Within HSE06, the (152) surface plane of Zn4CdSe4S (Imm2) (Zn4CdSe4S termination above Zn4CdSe4S, from the bulk band edges) is found to have an ionization potential of 6.38 eV. Within r2SCAN with HSE06 band edges, S incorporated on the O sublattice in laurionite-type PbOHI is found to have a transition level above valence band (+2/+1) of 0.57 eV, a transition level below conduction band (+2/+1) of 3.11 eV, a transition level above valence band (+1/0) of 0.60 eV, a transition level below conduction band (+1/0) of 3.09 eV, a transition level above valence band (0/-2) of 3.13 eV and a transition level below conduction band (0/-2) of 0.55 eV. Interstitial N in Al3ScN4 (Cm) was studied in r2SCAN with HSE06 band edges, where its emission width at 300 K (hole capture at charge -1) equals 0.66 eV. The (0001) surface plane of Nb3MnS6 (P6_322) (half a plane of Mn termination above 3 S) was studied in r²SCAN, where its outer atoms move out from slab middle (Mn) equals -0.36 Å.